MACE-MPA-0 (machine-learned potential) run on orthorhombic MnPd2Si (space group No. 63) (remark: doubtful: it relaxed to a cell whose proportions differ from the given one's by over 8%) finished: heat of formation = -0.45 eV per atom
MACE-MPA-0 (machine-learned potential) run on hexagonal Mn3Co (space group No. 187) finished: mean atomic volume = 10.7 Å³ per atom
PET-OMat-S (machine-learned potential) run on tetragonal HfTaMn2 (space group No. 123) finished: heat of formation = -0.24 eV per atom
GGA-PBEsol run on rhombohedral BaCa2Zn2In2 (space group No. 166) finished: mean atomic volume = 28.7 Å³ per atom